- Ru-Sn compound RuSn (P213, no. 198), (110) surface: r²SCAN work function 4.8 eV
- Cd(SH)I (P63mc): an optimally tuned hybrid (PBE-based, with a spin-orbit correction) calculated excess of the least direct gap over the band gap, by the optimally tuned hybrid 0.00 eV